formula	space group	case	theory	remark	surface energy [J/m2]	experiment
TiYSi	P4/nmm, #129	(100) surface plane, slab thickness = 6.1 Å	PET-OMat-S (machine-learned potential)	-	1.54	-
monoclinic ZrO2	P21/c	(010) surface, 7.8 Å film	rigid-ion Morse (force field)	-	3.82	ZrO2 (monoclinic, P21/c): mean surface energy 3.4 J/m² (surface enthalpy, anhydrous surface, averaged over facets, calorimetry on nanoparticles)
TaRu3	Pm-3m	(111) surface, 6.7 Å film	GGA-PBE	doubtful: it includes the strain energy of another functional's geometry	2.36	-
Zn₂Cu₃	Immm, #71	(001) surface plane, slab thickness = 20.0 Å	PET-OMat-S (machine-learned potential)	-	1.56	-
CoNiCuAl3	Amm2	(010) surface, 4.1 Å film	SevenNet-l3i5 (machine-learned potential)	-	1.38	-
wolframite-type TaScO₄	-	(001) surface plane, slab thickness = 10.3 Å	GGA-PBEsol	doubtful: it includes the strain energy of another functional's geometry	1.42	-
simple cubic Ge	Pm3̄m, #221	(111) surface plane, slab thickness = 4.6 Å	WC	-	0.79	Ge (Fd-3m): surface energy 1.06 J/m² ((111) face, specific surface energy of cleavage plane, near liquid nitrogen temperature)
Al₆NiPt₃	P3m1, #156	(112̄0) surface plane, slab thickness = 8.3 Å	GGA-PBE	doubtful: it includes the strain energy of another functional's geometry	1.48	-
VHfO₄	P2₁, #4	(001) surface plane, slab thickness = 14.9 Å	vdW-DF-cx	doubtful: it includes the strain energy of another functional's geometry	2.76	-
Cu₂SrSb₂	P4/nmm, #129	(100) surface plane, slab thickness = 6.8 Å	GGA-PBEsol	-	0.70	-
D022-Ga₃Ti	-	(100) surface plane, slab thickness = 5.7 Å	SevenNet-l3i5 (machine-learned potential)	-	1.22	-
ordered Hf₀.₂Ti₀.₈N	I4/m, #87	(001) surface plane, slab thickness = 4.3 Å	PET-OMat-S (machine-learned potential)	-	1.19	-